Calculations on hexagonal AuCaP (P-6m2) with PET-OMat-S (machine-learned potential) yield a shear modulus (VRH average) of 32.06 GPa, a Hill-averaged Young's modulus of 83.51 GPa, a C$_{11}$ of 148.5 GPa, a C$_{12}$ of 74.05 GPa, a C$_{13}$ of 39.61 GPa and a C$_{33}$ of 78.80 GPa. Calculations on rhombohedral As$_6$GaIn$_6$Sb (R3m) ((0001) biaxial strain, ε = +3.6%) with PBEsol yield a V/N of 29.8 Å3/atom. With r2SCAN, we obtain for tetragonal Co$_4$Ga$_5$Rh (P4/mmm) (-0.5% [001] uniaxial strain) a magnetic moment of 0.18 μB per atom. Calculations on orthorhombic Al$_6$CuRh$_5$ (Cmmm) with PBEsol yield a lowest zone-centre optic mode frequency (negative when imaginary) of 88.58 cm-1.